hexagonal La2O3 (P-3m1, #164), Sc incorporated on the La sublattice, charge -1, spin 1/2, about Cs symmetry, nucleus: La with 7 O at 2.33 to 2.77 Å, 6.73 Å from the atom with the most spin, mean of 2 alike by HSE06 (remark: hardly checked against measurements for such a metal; the cell is far too small for this state; the orbital term is left out, and may be large; the isotropic part lacks core polarization) → isotropic ¹³⁹La hyperfine coupling a 13.8 MHz, axial ¹³⁹La hyperfine coupling b (A∥ = a + 2b) -0.25 MHz